Crystal & Space group & Theory & Remark & Hole conductivity effective mass (directional harmonic mean) [m0] \\
\hline
BaPbZr2O6 & Pmm2 & LAK & doubtful & 1.798 \\
lutetium tantalate & Pmn2_1 & GGA-PBEsol & doubtful & 2.941 \\
GeSi2O6 & C222 & GGA-PBEsol & doubtful & 3.402 \\
LiBaGaF6 & P-31c & GGA-PBE & doubtful & 3.640 \\